Computed values

bare hexagonal La2O3(0001), surface O atom (bonded to 3 La, and to Mo of the adsorbate; 0.1 Å below the adsorbate-free surface's top heavy atom) beside the adsorbed product of the step MoO2Cl2 → MoO2Cl* + Cl*, coverage 0.83 per nm²
functional: HSE06 ΔSCF on r2SCAN+rVV10 geometries
remark: its lab check passed, but had no case like this; the substrate's O line converged slowly; the product may have lower forms; a little less sure, as it converged slowly
O 1s chemical shift referenced to the substrate's own O 1s line: 0.42 eV